Calculations on the gas-phase dissociative electron attachment e⁻ + SiCl(OMe) → SiCl + OCH3⁻ with CCSD(T)//ωB97X-D3(BJ) (remark: not checked against measurements) yield a thermodynamic threshold (T = 0 K) of 3.30 eV.
Calculations on the gas-phase dissociative ionization e⁻ + In(OiPr)3 → In(OiPr)2⁺ + OiPr + 2 e⁻ with B2GP-PLYP-D3(BJ)//ωB97X-D3(BJ) (remark: not checked against measurements) yield a thermodynamic threshold (T = 0 K) of 10.03 eV.
With B2GP-PLYP-D3(BJ)//ωB97X-D3(BJ), we obtain for the gas-phase dissociative electron attachment e⁻ + GeMe2(NH2)2 → GeMe2(NH2)⁻ + NH2 (remark: not checked against measurements) a thermodynamic threshold (T = 0 K) of 2.54 eV.
With PBE0-D3(BJ)//ωB97X-D3(BJ), we obtain for the gas-phase dissociative electron attachment e⁻ + Mg(EtCp) → Mg + EtCp⁻ (remark: not checked against measurements) a thermodynamic threshold (T = 0 K) of 0.27 eV.
With B2GP-PLYP-D3(BJ)//ωB97X-D3(BJ), we obtain for the gas-phase ion-pair formation e⁻ + P(NMe2)3 → P(NMe2)2⁺ + NMe2⁻ + e⁻ (remark: not checked against measurements) a thermodynamic threshold (T = 0 K) of 7.85 eV.
Calculations on F⁺ fragment ion production via e⁻ + NbFCl2 → NbCl2 + F⁺ + 2e⁻ in the gas phase with CCSD(T)//ωB97X-D3(BJ) (remark: not checked against measurements) yield a thermodynamic threshold (T = 0 K) of 23.13 eV.
Calculations on the gas-phase ion-pair formation e⁻ + NbO(NH2)3 → NbO(NH2)2⁺ + NH2⁻ + e⁻ with r²SCAN-D4//ωB97X-D3(BJ) (remark: not checked against measurements; a structure keeps a stray imaginary mode) yield a thermodynamic threshold (T = 0 K) of 10.31 eV.
Calculations on the gas-phase dissociative ionization e⁻ + InEtCl2 → InEtCl⁺ + Cl + 2 e⁻ with B2GP-PLYP-D3(BJ)//ωB97X-D3(BJ) (remark: not checked against measurements) yield a thermodynamic threshold (T = 0 K) of 10.65 eV.
With PBE0-D3(BJ)//ωB97X-D3(BJ), we obtain for the gas-phase dissociative ionization e⁻ + Mo(NtBu)2F2 → Mo(NtBu)F2 + NtBu⁺ (rearranged) + 2 e⁻ (remark: not checked against measurements; the double hybrid and the other functionals disagree) a thermodynamic threshold (T = 0 K) of 10.35 eV.
With CCSD(T)//ωB97X-D3(BJ), we obtain for the gas-phase ion-pair formation e⁻ + SnMe2(SiH3) → SnMe(SiH3)⁺ (rearranged) + CH3⁻ + e⁻ (remark: not checked against measurements) a thermodynamic threshold (T = 0 K) of 8.88 eV.
With B2GP-PLYP-D3(BJ)//ωB97X-D3(BJ), we obtain for the gas-phase dissociative electron attachment e⁻ + SnF4(NCMe) → SnF3(NCMe) + F⁻ (NCMe: acetonitrile) (remark: not checked against measurements) a thermodynamic threshold (T = 0 K) of 1.41 eV.
Calculations on the formation of the weakly bound complex GeH2⁺ plus free NH2 and 2 outgoing electrons by electron impact on gas-phase GeH2(NH2) with B2GP-PLYP-D3(BJ)//ωB97X-D3(BJ) (remark: not checked against measurements) yield a thermodynamic threshold (T = 0 K) of 11.32 eV.
Calculations on e + CoHCl2 → H + CoCl2+ + 2e (dissociative ionization, gas phase) with B2GP-PLYP-D3(BJ)//ωB97X-D3(BJ) (remark: not checked against measurements; spin-contaminated) yield a thermodynamic threshold (T = 0 K) of 11.46 eV.
With ωB97M-V//ωB97X-D3(BJ), we obtain for e + TaCl4(OCH2CF3) → Cl + TaCl3(OCH2CF3)+ + 2e (dissociative ionization, gas phase) (remark: not checked against measurements) a thermodynamic threshold (T = 0 K) of 10.54 eV.
With r²SCAN-D4//ωB97X-D3(BJ), we obtain for the gas-phase dissociative electron attachment e⁻ + iPr-fmd → (CH3)2CHNCH⁻ + NiPr (parent molecule: the neutral radical of the N,N'-diisopropylformamidinato ligand) (remark: not checked against measurements) a thermodynamic threshold (T = 0 K) of 3.09 eV.
With ωB97M-V//ωB97X-D3(BJ), we obtain for the reaction FeBr2(CO)(g) + e⁻ → FeBr(CO)⁻(g) + Br(g) (remark: not checked against measurements; spin-contaminated) a thermodynamic threshold (T = 0 K) of 1.57 eV.